{"compound": "Cu2HgTiSeTe3", "space_group": "Cm, No. 8", "method": "N12", "electronic density of states near the Fermi level (within about 0.2 eV) [states/eV per atom]": 0.095}
{"compound": "Pt6CuSb", "space_group": "P4/mmm, No. 123", "system": "P4/mmm order with 33% unlike pairs", "method": "rev-vdW-DF2", "electronic density of states near the Fermi level (within about 0.4 eV) [states/eV per atom]": 0.740}